crystal & symmetry & system & method & remark & result \\
\hline
CsClF6 & R-3m & -2% uniaxial strain along [11-20] & PBEsol & - & strain energy 0.265 meV per atom; uniaxial stress (+ tensile, − compressive) -0.226 GPa \\
hexagonal CrSi2 & - & -2.4% uniaxial strain along [0001] & PET-OMAD-S+D3(BJ) (machine-learned potential) & - & strain energy 7.711 meV per atom; uniaxial stress (+ tensile, − compressive) -9.249 GPa \\
tetragonal TaCo2B2 & I4/mmm, tetragonal & -2.25% biaxial strain in the (110) plane, other dimensions held & SevenNet-l3i5 (machine-learned potential) & - & strain energy 22.13 meV per atom; direction-averaged in-plane stress σip (positive for tension) -17.07 GPa \\
tetragonal Ag2CdZrS4 & I-42m, tetragonal & -0.5% biaxial strain in the (100) plane & PET-MAD-S 1.6 (machine-learned potential) & - & strain energy 0.103 meV per atom; direction-averaged in-plane stress σip (positive for tension) -0.146 GPa \\
BrCl & Cmcm & +1% biaxial strain in the (100) plane, other dimensions held & r2SCAN+D3(BJ) & doubtful: it relaxed to a cell whose proportions differ from the given one's by over 8% & strain energy 0.609 meV per atom; direction-averaged in-plane stress σip (positive for tension) 0.330 GPa \\
monoclinic PbTiO3 & P2_1/m, monoclinic & +3% biaxial strain in the (100) plane & r2SCAN & - & strain energy 7.971 meV per atom; direction-averaged in-plane stress σip (positive for tension) 2.725 GPa \\
rhombohedral Cd5SSeTe3 & R3m, rhombohedral & +1.6% uniaxial strain along [0001] & LDA & - & strain energy 1.412 meV per atom; uniaxial stress (+ tensile, − compressive) 0.940 GPa \\
2H-SnS2 & P-3m1 & +1.6% biaxial strain in the (10-10) plane & r2SCAN+rVV10 & - & strain energy 2.813 meV per atom; direction-averaged in-plane stress σip (positive for tension) 1.250 GPa \\
monoclinic Sr4HfPbO8 & P2/m, monoclinic & +4.5% shear strain between [001] and [010] & r2SCAN+SOC & - & strain energy 6.133 meV per atom; τ 2.866 GPa \\
orthorhombic CsH2I & Pmmn, orthorhombic & +2.4% biaxial strain in the (001) plane & MS2 & - & strain energy 1.561 meV per atom; direction-averaged in-plane stress σip (positive for tension) 0.331 GPa \\
rhombohedral ZnAlSbTe & R3m, rhombohedral & -2% uniaxial strain along [1-100] & r2SCAN & - & strain energy 2.773 meV per atom; uniaxial stress (+ tensile, − compressive) -1.521 GPa \\
orthorhombic SrSnO3 & Imma, orthorhombic & +6.75% shear strain between [001] and [100] & r2SCAN & - & strain energy 10.58 meV per atom; τ 4.174 GPa \\